Computed values

Formula & Space group & Functional & Polar well depth [meV atom⁻¹] & Polarization switching barrier [meV atom⁻¹] \\
\hline
GaO(OH) & R3m & r2SCAN & 15.0 & 15.0 \\
rhombohedral Bi$_2$NiTiO$_6$ & R3 & r2SCAN+U, an upper bound & 29.6 & 48.3 \\